Relaxed structures from a DFT study of S on C's site at the 90° Shockley partial in C (Fd-3m)

They can include metastable forms and reference structures, such as a clean host or a free molecule. Learned potentials proposed many of the starting structures, and made any amorphous part.

The defect in the dipole's cell (C575S, charge +1, net moment 1 μB), relaxed in r2SCAN:
576
Lattice="12.3639 -12.4029 0.0097 13.8274 12.4029 -0.0127 0 0 10.0687" pbc="T T T"
C 12.923 -10.569 0.015
C 14.335 -10.036 0.017
C 9.909 -8.523 0.009
C 14.276 -8.493 0.012
C 11.362 -7.992 0.01
C 15.7 -7.961 0.009
C 6.916 -6.457 0.006
C 11.339 -6.439 0.008
C 15.688 -6.436 0.008
C 12.799 -5.924 0.009
C 17.129 -5.932 0.003
C 12.82 -4.379 0.008
C 17.148 -4.413 0.01
C 14.288 -3.872 0.007
C 18.595 -3.934 0.023
C 9.898 -3.842 0.004
C 18.636 -2.407 0.035
C 22.841 -2.446 0.009
C 9.961 -2.288 0.007
C 14.357 -2.329 0.006
C 2.36 -1.812 0.015
C 11.48 -1.79 0.007
C 15.83 -1.833 0.001
C 2.195 -0.245 0.032
C 11.631 -0.245 0.017
C 0.707 0.264 0.016
C 4.979 0.318 0.046
C 13.118 0.26 0.004
C 22.382 1.745 0.004
C 13.251 1.806 0.006
C 17.644 1.752 -0.001
C 4.832 1.892 0.007
C 8.997 1.927 0.018
C 14.737 2.316 0.003
C 23.816 2.326 0.002
C 10.431 2.374 0.007
C 10.485 3.898 0.006
C 14.81 3.863 0.002
C 19.242 3.851 0.023
C 11.932 4.392 0.004
C 16.291 4.375 0.003
C 20.75 4.352 0.002
C 7.639 5.941 0.001
C 11.955 5.922 0.004
C 16.312 5.93 0.001
C 9.082 6.426 0.015
C 13.399 6.439 0.001
C 17.782 6.456 0.002
C 9.081 7.931 0.03
C 13.384 7.98 0
C 17.764 8.018 -0.003
C 10.51 8.445 0.004
C 14.82 8.507 -0.002
C 14.758 10.053 -0.002
C 11.865 10.531 -0.005
C 20.084 -1.978 0.137
C 19.148 2.282 0.132
C 8.776 0.446 0.174
C 20.432 -0.515 0.449
C 7.273 0.457 0.843
C 21.914 -0.473 1.108
C 6.946 1.943 1.139
C 7.662 -3.811 1.232
C 7.675 -2.231 1.202
C 9.265 -1.74 1.249
C 18.1 -0.323 1.237
C 15.294 0.242 1.244
C 8.326 2.473 1.249
C 5.481 4.457 1.232
C 10.751 -10.591 1.27
C 12.175 -10.052 1.272
C 12.106 -8.505 1.269
C 16.424 -8.47 1.262
C 9.146 -8.026 1.266
C 13.543 -7.981 1.269
C 9.127 -6.449 1.262
C 13.525 -6.439 1.267
C 17.841 -6.442 1.257
C 19.285 -5.962 1.269
C 6.176 -5.933 1.267
C 10.602 -5.925 1.266
C 14.971 -5.925 1.266
C 19.293 -4.465 1.282
C 10.619 -4.365 1.266
C 14.993 -4.391 1.266
C 6.169 -4.343 1.257
C 20.727 -3.988 1.323
C 12.104 -3.86 1.267
C 16.446 -3.895 1.266
C 16.507 -2.357 1.264
C 3.129 -2.317 1.274
C 12.173 -2.314 1.268
C 22.129 -1.969 1.271
C 17.958 -1.885 1.274
C 4.589 -1.758 1.282
C 13.664 -1.808 1.264
C 13.799 -0.264 1.258
C 4.436 -0.197 1.343
C 9.517 -0.191 1.312
C 24.747 0.24 1.253
C 2.891 0.294 1.304
C 10.975 0.281 1.284
C 11.101 1.83 1.27
C 15.434 1.787 1.26
C 2.712 1.856 1.268
C 21.532 2.22 1.263
C 12.564 2.328 1.266
C 16.945 2.285 1.269
C 4.1 2.404 1.259
C 17.016 3.847 1.262
C 21.49 3.819 1.256
C 12.634 3.87 1.263
C 8.346 3.957 1.26
C 9.785 4.42 1.265
C 14.098 4.381 1.261
C 18.512 4.363 1.28
C 9.801 5.929 1.271
C 14.123 5.926 1.26
C 18.525 5.939 1.264
C 11.238 6.433 1.265
C 15.582 6.447 1.259
C 11.229 7.956 1.266
C 15.564 7.999 1.258
C 12.651 8.488 1.26
C 17.018 8.534 1.257
C 12.596 10.028 1.256
C 14.005 10.566 1.256
C 13.857 12.136 1.257
C 20.73 -2.501 1.366
C 19.889 1.693 1.355
C 19.554 0.144 1.471
C 7.371 -0.159 2.317
C 7.021 -1.697 2.45
C 22.495 0.188 2.448
C 6.205 2.469 2.436
C 12.925 -10.568 2.531
C 14.336 -10.034 2.534
C 9.904 -8.529 2.523
C 14.276 -8.494 2.528
C 11.359 -7.995 2.525
C 15.7 -7.968 2.525
C 6.916 -6.46 2.523
C 11.338 -6.442 2.524
C 15.687 -6.442 2.524
C 8.391 -5.922 2.517
C 12.798 -5.926 2.525
C 17.124 -5.94 2.52
C 12.82 -4.381 2.525
C 17.139 -4.429 2.526
C 8.396 -4.337 2.509
C 18.578 -3.966 2.532
C 14.287 -3.873 2.524
C 5.432 -3.813 2.521
C 9.892 -3.835 2.524
C 18.598 -2.481 2.543
C 22.833 -2.418 2.534
C 9.945 -2.278 2.53
C 14.356 -2.331 2.522
C 5.391 -2.216 2.513
C 2.351 -1.813 2.528
C 11.473 -1.786 2.532
C 15.821 -1.834 2.519
C 15.947 -0.285 2.505
C 24.041 -0.299 2.486
C 2.189 -0.244 2.538
C 11.624 -0.244 2.547
C 17.405 0.187 2.478
C 0.713 0.265 2.523
C 13.121 0.261 2.532
C 17.645 1.739 2.54
C 13.253 1.805 2.525
C 22.334 1.755 2.497
C 4.808 1.942 2.526
C 8.965 1.876 2.517
C 14.739 2.314 2.521
C 23.796 2.318 2.507
C 10.415 2.351 2.525
C 19.256 3.822 2.548
C 10.477 3.887 2.523
C 14.812 3.862 2.519
C 6.201 3.965 2.473
C 11.928 4.386 2.522
C 16.295 4.373 2.519
C 20.751 4.35 2.52
C 7.632 4.451 2.511
C 7.639 5.949 2.523
C 11.953 5.919 2.522
C 16.316 5.933 2.516
C 9.084 6.428 2.536
C 13.397 6.438 2.519
C 17.79 6.462 2.518
C 13.382 7.979 2.517
C 17.775 8.035 2.513
C 10.504 8.457 2.531
C 14.818 8.506 2.515
C 14.754 10.052 2.514
C 11.854 10.54 2.511
C 8.823 0.317 2.553
C 19.24 2.233 2.592
C 9.083 7.93 2.553
C 19.982 -1.956 2.654
C 5.029 0.446 2.697
C 19.652 -0.465 2.948
C 6.52 0.453 3.376
C 18.148 -0.449 3.616
C 21.949 -0.323 3.744
C 6.848 1.932 3.671
C 10.739 -10.592 3.78
C 12.17 -10.054 3.786
C 12.104 -8.507 3.785
C 16.422 -8.464 3.788
C 9.156 -8.008 3.782
C 13.542 -7.983 3.786
C 9.135 -6.441 3.778
C 13.523 -6.441 3.784
C 17.844 -6.44 3.776
C 19.286 -5.952 3.79
C 6.176 -5.933 3.78
C 10.605 -5.921 3.781
C 14.969 -5.928 3.783
C 10.622 -4.364 3.781
C 14.99 -4.397 3.784
C 19.294 -4.449 3.8
C 6.169 -4.345 3.776
C 20.728 -3.964 3.825
C 12.107 -3.86 3.783
C 16.438 -3.904 3.783
C 7.658 -3.812 3.767
C 16.493 -2.379 3.782
C 3.119 -2.325 3.779
C 12.178 -2.315 3.785
C 7.667 -2.228 3.75
C 17.927 -1.933 3.773
C 22.095 -1.901 3.784
C 4.557 -1.759 3.777
C 13.668 -1.808 3.782
C 9.226 -1.74 3.808
C 13.804 -0.263 3.784
C 4.287 -0.19 3.84
C 15.291 0.243 3.771
C 24.734 0.243 3.755
C 2.841 0.288 3.806
C 10.926 0.287 3.818
C 11.091 1.829 3.789
C 15.436 1.789 3.779
C 2.707 1.86 3.786
C 12.561 2.326 3.781
C 16.952 2.291 3.776
C 21.58 2.292 3.785
C 4.1 2.419 3.786
C 8.291 2.392 3.759
C 17.019 3.849 3.776
C 8.329 3.92 3.769
C 12.633 3.869 3.779
C 21.522 3.851 3.774
C 9.775 4.402 3.781
C 14.097 4.38 3.776
C 18.517 4.36 3.784
C 5.484 4.454 3.753
C 9.795 5.92 3.787
C 14.122 5.925 3.776
C 18.526 5.939 3.775
C 11.236 6.427 3.781
C 15.58 6.446 3.774
C 11.227 7.952 3.78
C 15.562 7.997 3.772
C 12.65 8.489 3.775
C 17.013 8.532 3.77
C 12.594 10.032 3.771
C 14.006 10.568 3.771
C 13.859 12.137 3.761
C 20.72 -2.457 3.86
C 9.371 -0.195 3.858
C 20.123 1.726 3.851
C 20.499 0.175 3.991
C 6.428 -0.177 4.83
C 12.923 -10.569 5.048
C 9.909 -8.522 5.042
C 14.276 -8.492 5.046
C 11.361 -7.992 5.044
C 15.7 -7.961 5.043
C 6.918 -6.455 5.039
C 11.339 -6.439 5.042
C 15.688 -6.435 5.043
C 8.393 -5.923 5.033
C 12.799 -5.924 5.043
C 17.13 -5.93 5.038
C 12.821 -4.379 5.043
C 17.149 -4.41 5.044
C 8.401 -4.345 5.025
C 14.288 -3.872 5.042
C 5.4 -3.841 5.034
C 9.898 -3.841 5.038
C 22.829 -2.427 5.037
C 5.342 -2.288 5.026
C 9.962 -2.287 5.042
C 14.358 -2.329 5.041
C 2.359 -1.811 5.049
C 11.48 -1.79 5.041
C 15.831 -1.833 5.035
C 6.797 -1.722 4.961
C 15.998 -0.29 5.006
C 24.089 -0.291 5.015
C 17.556 0.195 4.967
C 22.642 0.187 4.983
C 0.707 0.265 5.049
C 13.118 0.26 5.039
C 17.687 1.745 5.005
C 13.25 1.805 5.039
C 22.367 1.762 5.035
C 4.833 1.893 5.041
C 19.248 2.24 5.044
C 14.735 2.316 5.033
C 23.807 2.33 5.035
C 6.207 2.449 4.968
C 10.43 2.374 5.042
C 19.259 3.834 5.035
C 10.485 3.898 5.04
C 14.809 3.863 5.033
C 6.197 3.954 5.002
C 7.631 4.441 5.025
C 11.931 4.392 5.038
C 16.291 4.376 5.03
C 20.752 4.359 5.03
C 7.638 5.943 5.034
C 11.955 5.922 5.038
C 16.312 5.932 5.03
C 9.081 6.43 5.047
C 13.399 6.44 5.035
C 17.781 6.462 5.027
C 13.383 7.981 5.033
C 17.763 8.021 5.026
C 10.504 8.456 5.034
C 14.82 8.508 5.032
C 14.757 10.054 5.032
C 11.857 10.539 5.026
C 14.335 -10.036 5.05
C 18.596 -3.927 5.056
C 18.635 -2.397 5.066
C 2.195 -0.245 5.066
C 11.631 -0.245 5.052
C 4.98 0.318 5.08
C 8.997 1.927 5.053
C 9.078 7.939 5.061
C 20.077 -1.937 5.157
C 8.776 0.446 5.208
C 20.41 -0.452 5.45
C 7.273 0.457 5.877
C 21.903 -0.454 6.127
C 7.675 -2.23 6.236
C 6.946 1.943 6.173
C 10.754 -10.589 6.298
C 12.177 -10.051 6.304
C 12.107 -8.504 6.302
C 16.424 -8.47 6.296
C 9.148 -8.022 6.298
C 13.544 -7.981 6.303
C 9.129 -6.445 6.296
C 13.525 -6.439 6.301
C 17.842 -6.441 6.291
C 19.285 -5.96 6.302
C 6.176 -5.925 6.295
C 10.603 -5.924 6.3
C 14.972 -5.924 6.301
C 19.293 -4.461 6.314
C 10.619 -4.364 6.3
C 14.994 -4.39 6.301
C 6.169 -4.339 6.289
C 20.725 -3.978 6.349
C 12.105 -3.859 6.302
C 16.447 -3.893 6.301
C 7.662 -3.809 6.265
C 16.509 -2.355 6.299
C 3.129 -2.317 6.308
C 12.174 -2.313 6.303
C 22.121 -1.954 6.299
C 17.961 -1.881 6.31
C 4.589 -1.758 6.316
C 13.666 -1.807 6.299
C 9.265 -1.739 6.283
C 13.802 -0.263 6.292
C 18.109 -0.316 6.276
C 9.517 -0.19 6.346
C 15.3 0.244 6.275
C 24.743 0.242 6.281
C 2.891 0.294 6.338
C 10.975 0.281 6.318
C 19.885 1.726 6.336
C 11.101 1.83 6.304
C 15.437 1.79 6.282
C 2.712 1.856 6.302
C 21.536 2.231 6.294
C 12.564 2.328 6.299
C 16.949 2.293 6.273
C 4.1 2.404 6.293
C 8.326 2.473 6.284
C 21.492 3.829 6.286
C 12.634 3.87 6.297
C 17.015 3.856 6.281
C 8.346 3.957 6.293
C 9.785 4.421 6.298
C 14.098 4.382 6.293
C 18.507 4.392 6.278
C 5.481 4.457 6.266
C 9.801 5.93 6.303
C 14.122 5.927 6.293
C 18.521 5.953 6.28
C 11.238 6.434 6.297
C 15.581 6.448 6.29
C 11.228 7.958 6.295
C 15.564 7.999 6.29
C 12.65 8.489 6.292
C 17.018 8.535 6.289
C 12.594 10.029 6.286
C 14.004 10.566 6.288
C 13.855 12.136 6.288
C 20.724 -2.484 6.387
C 4.436 -0.197 6.377
C 19.562 0.163 6.512
C 7.371 -0.158 7.351
C 8.396 -4.335 7.543
C 5.39 -2.216 7.548
C 7.021 -1.696 7.484
C 15.954 -0.278 7.54
C 24.044 -0.302 7.516
C 17.419 0.201 7.511
C 22.502 0.178 7.481
C 17.62 1.774 7.545
C 22.361 1.751 7.518
C 14.741 2.316 7.55
C 23.813 2.318 7.534
C 19.133 2.381 7.477
C 6.205 2.469 7.47
C 19.228 3.893 7.538
C 6.201 3.964 7.507
C 16.293 4.377 7.547
C 20.749 4.367 7.54
C 7.632 4.451 7.544
C 16.315 5.935 7.548
C 17.788 6.465 7.547
C 17.775 8.035 7.546
C 14.818 8.506 7.549
C 14.754 10.051 7.547
C 11.857 10.537 7.542
C 12.926 -10.569 7.564
C 14.337 -10.034 7.568
C 9.908 -8.526 7.554
C 14.276 -8.494 7.562
C 11.362 -7.994 7.559
C 15.7 -7.968 7.559
C 6.917 -6.451 7.554
C 11.339 -6.44 7.558
C 15.687 -6.443 7.559
C 8.392 -5.917 7.55
C 12.8 -5.925 7.559
C 17.123 -5.941 7.554
C 12.821 -4.379 7.559
C 17.138 -4.431 7.56
C 18.577 -3.97 7.566
C 14.288 -3.872 7.559
C 5.431 -3.813 7.555
C 9.893 -3.834 7.559
C 18.598 -2.487 7.576
C 22.838 -2.426 7.561
C 9.945 -2.277 7.564
C 14.358 -2.329 7.557
C 2.351 -1.814 7.562
C 11.474 -1.786 7.566
C 15.825 -1.83 7.554
C 2.189 -0.245 7.572
C 11.625 -0.243 7.581
C 0.712 0.264 7.555
C 8.823 0.317 7.588
C 13.122 0.262 7.565
C 13.255 1.806 7.557
C 4.807 1.942 7.56
C 8.966 1.876 7.552
C 10.416 2.351 7.559
C 10.477 3.887 7.557
C 14.812 3.863 7.55
C 11.928 4.386 7.555
C 7.639 5.949 7.556
C 11.953 5.919 7.554
C 9.083 6.429 7.566
C 13.398 6.438 7.552
C 9.083 7.931 7.581
C 13.382 7.979 7.55
C 10.506 8.453 7.558
C 19.987 -1.978 7.681
C 5.029 0.446 7.731
C 19.685 -0.51 7.99
C 6.52 0.453 8.41
C 18.161 -0.442 8.657
C 6.848 1.932 8.705
C 10.746 -10.595 8.814
C 12.174 -10.055 8.82
C 12.105 -8.507 8.819
C 16.422 -8.465 8.823
C 9.162 -8.001 8.815
C 13.542 -7.983 8.82
C 9.137 -6.437 8.812
C 13.524 -6.441 8.819
C 17.843 -6.442 8.81
C 19.285 -5.956 8.824
C 6.175 -5.932 8.815
C 10.607 -5.92 8.816
C 14.969 -5.928 8.818
C 19.294 -4.455 8.835
C 10.622 -4.363 8.816
C 14.991 -4.396 8.818
C 6.168 -4.345 8.811
C 12.107 -3.859 8.817
C 16.439 -3.904 8.818
C 7.658 -3.812 8.802
C 16.495 -2.377 8.818
C 3.119 -2.326 8.814
C 12.178 -2.314 8.819
C 7.667 -2.228 8.785
C 17.932 -1.933 8.809
C 22.122 -1.94 8.82
C 4.557 -1.759 8.812
C 13.669 -1.807 8.816
C 9.226 -1.74 8.843
C 22.002 -0.385 8.793
C 13.805 -0.261 8.817
C 15.292 0.246 8.805
C 24.738 0.239 8.789
C 2.841 0.288 8.84
S 20.004 1.65 8.842
C 11.092 1.83 8.823
C 15.433 1.793 8.812
C 2.707 1.859 8.82
C 12.563 2.326 8.815
C 16.941 2.305 8.81
C 21.677 2.31 8.793
C 4.099 2.419 8.821
C 8.291 2.392 8.794
C 8.329 3.92 8.803
C 12.634 3.869 8.814
C 17.01 3.858 8.811
C 21.526 3.863 8.802
C 9.775 4.403 8.814
C 14.098 4.38 8.811
C 18.502 4.377 8.816
C 5.483 4.453 8.787
C 9.795 5.92 8.82
C 14.122 5.925 8.81
C 18.522 5.945 8.812
C 11.237 6.426 8.814
C 15.581 6.445 8.809
C 11.229 7.949 8.813
C 15.562 7.996 8.807
C 12.651 8.486 8.809
C 17.013 8.529 8.805
C 12.597 10.029 8.805
C 14.008 10.566 8.805
C 13.861 12.135 8.795
C 20.732 -3.977 8.858
C 20.731 -2.481 8.894
C 4.287 -0.191 8.874
C 9.371 -0.195 8.892
C 10.926 0.288 8.852
C 20.602 -0.02 9.089
C 6.428 -0.177 9.864
C 6.797 -1.723 9.996
C 15.993 -0.289 10.041
C 17.543 0.195 10.009
C 22.663 0.164 10.029
C 6.207 2.449 10.002
C 6.197 3.954 10.036
C 8.393 -5.925 10.069
C 8.4 -4.346 10.06
C 5.4 -3.843 10.07
C 5.342 -2.289 10.061
C 24.102 -0.298 10.057
C 7.631 4.44 10.059
